Calculated properties

LAK on r²SCAN geometries gives an O atom (bonded to 2 In and 1 Ga; 3.56 Å from the defect) at interstitial H (charge -1; as H on metal; nearest metals Zn at 1.6 Å, In at 1.8 Å, Ga at 2.5 Å, Zn at 3.0 Å and In at 3.2 Å) in non-crystalline InGaZnO4 formed by cooling at 270 kelvin per picosecond (remark: such values missed their lab check; a learned potential made the glass; usually not the lowest form at this charge) a ¹⁷O quadrupolar coupling constant C_Q of 3.91 MHz.

HSE06 on r²SCAN geometries gives an O atom (bonded to 2 In and 1 Zn; 2.97 Å from the defect) at interstitial H (charge -1; as a hydroxyl; nearest metals Zn at 2.4 Å, In at 2.6 Å, Zn at 2.6 Å, In at 2.7 Å and Zn at 2.9 Å) in amorphous In-Ga-Zn oxide (In:Ga:Zn = 5:1:3) (remark: such values missed their lab check; a learned potential made the glass; it may ionize in a larger cell; metals trap two of the electrons, and in HSE06 such forms are almost never as stable as charge +1; includes a lasting rearrangement of the glass) a ¹⁷O quadrupolar coupling constant C_Q of 5.08 MHz.

r2SCAN gives an O atom (bonded to 3 In and 2 Zn at 2.06 to 2.54 Å) in amorphous In-Zn-O with In:Zn = 1:2 (defect-free, quenched sample 2) (remark: such values missed their lab check; a learned potential made the glass) a ¹⁷O quadrupolar coupling constant C_Q of -1.40 MHz and an asymmetry parameter of the nuclear quadrupole interaction of 0.74.

LAK on r²SCAN geometries gives an O atom (bonded to 1 In and 2 Ga; 2.86 Å from the defect) at interstitial H (charge -1; as H on metal; nearest metals In at 1.9 Å, In at 1.9 Å, Ga at 2.8 Å, Ga at 2.9 Å and In at 3.2 Å) in amorphous phase of In-Ga-Zn-O with 4:2:3 cation stoichiometry (remark: such values missed their lab check; a learned potential made the glass; usually not the lowest form at this charge) a ¹⁷O quadrupolar coupling constant C_Q of 5.02 MHz.